HfRu3Si4 (Pm) | GGA-PBEsol | formation enthalpy -0.5 eV/atom